First-principles data

Compound  Symmetry  Case  Functional  Calculated smallest direct gap [eV]  lab value
Al3AsSb2  Imm2, #44  (010)-oriented surface, film thickness 19.0 Å  PBEsol  0.936  -
wurtzite AlAs  P6_3mc, #186  (10-10)-oriented surface, film thickness 3.5 Å  PBE  2.382  bulk AlAs (zincblende, F-43m): smallest direct gap 3.03 eV (300 K, excitonic gap, high impurity content, photoluminescence)